Formula, Method, Remark, Gate insulator density ρ_ins [g/cm³], Insulator ε∞
a-SiTiO4 gate dielectric on GaN, r²SCAN, a learned potential made the glass, 2.43, 2.85
a-Si0.8La0.2O1.38N0.35 gate dielectric on 4H-SiC, r²SCAN, a learned potential made the glass, 3.29, 2.83
a-MgTiO3 gate dielectric on 4H-SiC, r²SCAN, a learned potential made the glass, 3.36, 3.92
a-AlLuO3 gate dielectric on GaN, r²SCAN, a learned potential made the glass, 6.54, 3.22
a-Al0.5Si0.5O1.07N0.46 gate dielectric on GaN, r²SCAN, a learned potential made the glass, 2.55, 2.74
amorphous Al0.7B0.3N1 on GaN, r²SCAN, a learned potential made the glass, 2.64, 3.90